{"compound": "monoclinic HfO2", "space_group": "P21/c", "system": "Ca on Hf's site next to N on O's site, charge -2, spin 1/2, on the O site with 4 Hf at a mean 2.20 Å, about C1 symmetry, nucleus: Hf with 6 O at 2.04 to 2.30 Å and 1 N at 2.14 Å, 2.14 Å from the atom with the most spin", "method": "PBEsol on HSE06 geometries", "remark": "the isotropic part lacks core polarization", "Hf-177 isotropic HFCC [MHz]": -16.7, "¹⁷⁷Hf anisotropic hyperfine parameter b (A∥ = a + 2b) [MHz]": 0.84}
{"compound": "zircon-type HfSiO4", "system": "N_O–N_O center, charge -1, spin 1/2, about C1 symmetry, nucleus: Hf with 7 O at 2.11 to 2.29 Å and 1 N at 2.14 Å, 2.14 Å from the atom with the most spin", "method": "r2SCAN on HSE06 geometries", "remark": "this charge is never the stable one; the isotropic part lacks core polarization", "Hf-177 isotropic HFCC [MHz]": -23.4, "¹⁷⁷Hf anisotropic hyperfine parameter b (A∥ = a + 2b) [MHz]": 1.00}
{"compound": "HfZrO4", "space_group": "Pc, no. 7", "system": "La_Zr–W_Hf center, polar orthorhombic phase, Hf and Zr in alternate (001) planes, charge -2, spin 3/2, about C1 symmetry, nucleus: Hf with 7 O at 2.04 to 2.25 Å, 3.41 Å from the atom with the most spin", "method": "HSE06", "remark": "hardly checked against measurements for such a metal; the isotropic part lacks core polarization", "Hf-177 isotropic HFCC [MHz]": 3.90, "¹⁷⁷Hf anisotropic hyperfine parameter b (A∥ = a + 2b) [MHz]": 0.17}